{"compound": "amorphous In-Ga-Zn oxide (In:Ga:Zn = 1:4:1)", "system": "O atom (bonded to 1 In and 2 Ga at 1.81 to 2.08 Å), defect-free, quenched sample 5", "method": "HSE06 on r2SCAN geometries", "remark": "such values missed their lab check; a learned potential made the glass", "¹⁷O quadrupolar coupling constant C_Q [MHz]": 5.30}
{"compound": "amorphous multicomponent oxide with In, Ga and Zn cations in a mole ratio of 3:2:1", "system": "O atom (bonded to 1 In and 2 Ga; 2.62 Å from the defect) at interstitial H (charge -1; as H on metal; nearest metals In at 1.8 Å, Ga at 2.0 Å, Zn at 2.0 Å, Ga at 2.8 Å and Ga at 3.1 Å)", "method": "LAK on r2SCAN geometries", "remark": "such values missed their lab check; a learned potential made the glass; usually not the lowest form at this charge; the sign means little, as η is near 1", "¹⁷O quadrupolar coupling constant C_Q [MHz]": -4.14}
{"compound": "amorphous multicomponent oxide with In, Ga and Zn cations in a mole ratio of 3:1:1", "system": "O atom (bonded to 2 In and 1 Zn at 1.93 to 2.09 Å), sample 8, generated by quenching, no defect introduced", "method": "r2SCAN", "remark": "such values missed their lab check; a learned potential made the glass", "¹⁷O quadrupolar coupling constant C_Q [MHz]": 3.90, "EFG asymmetry parameter η": 0.21}
{"compound": "amorphous In-Zn oxide (In:Zn = 2:1)", "system": "O atom (bonded to 4 In; 3.12 Å from the defect) at an O vacancy (charge 0; the missing O was bonded to 3 In and 1 Zn; nearest metals In at 1.2 Å, In at 2.2 Å, In at 2.4 Å, Zn at 2.6 Å and In at 3.6 Å)", "method": "HSE06 on r2SCAN geometries", "remark": "such values missed their lab check; a learned potential made the glass; it may ionize in a larger cell", "¹⁷O quadrupolar coupling constant C_Q [MHz]": 2.88}